First-principles data

* UWC₂(001) surface [Pnma, #62], 11.0 Å thick film: PBEsol+SOC WF 4.85 eV
* CdSn₄Te₅(110) surface [I4/mmm, #139], 9.4 Å thick film: BEEF-vdW WF 4.26 eV
* TlTaSe₃(001) surface [Pnma, #62], 22.1 Å thick film: AM05 electron affinity 4.70 eV
* Hf₂Ge [P6̄2m, #189], V_{Hf}× defect (11-fold site), 27-atom simulation cell: r²SCAN average nearest-neighbor outward relaxation at the defect site -0.023 Å, largest displacement magnitude among host-lattice atoms 0.149 Å
* Mg2Y3In [P-3m1]: PET-MAD-S 1.6 (machine-learned potential) average volume per atom 27.1 Å³/atom
* LuPtSn [P31m, #157]: SOGGA11 electronic DOS in a window of about ±0.4 eV centered on the Fermi energy 0.353 states/eV per atom
* CaNi₂In₂ [C2/m, #12]: rev-vdW-DF2 electronic DOS in a window of about ±0.2 eV centered on the Fermi energy 0.638 states/eV per atom
* NbRhAl₂(110) surface [P4/mmm, #123], 4.1 Å thick film: LDA (remark: doubtful: it includes the strain energy of another functional's geometry) surface energy γ 2.03 J m⁻²